r2SCAN molecular dynamics gives the recoil ejection of Cl from the surface of OH/H-terminated Si(100)-(2×1) (one of each per dimer, all OH on the same side of the row) after replacement of 1.7 OH per nm² by Cl (individual trajectory of chlorine recoiling perpendicularly outward from 0.10 Å below the slab's highest atom, initial kinetic energy 5.115 eV, 1 Cl–Si bond to the surface, 0 K, 1.18 nm² cell) a strongest attractive force pulling the chlorine atom back towards the surface of 2.38 eV/Å, an outward normal displacement of Cl at peak force of 0.60 angstrom, an emission angle with respect to the normal at the moment the chlorine escapes the surface of 18 degrees, an E<sub>kin</sub>,∥(Cl) on clearing the surface of 0.08 eV, a kinetic energy in the slab upon escape of the chlorine atom of 0.26 eV and a maximum substrate atom displacement at the moment of Cl escape of 1.49 angstrom.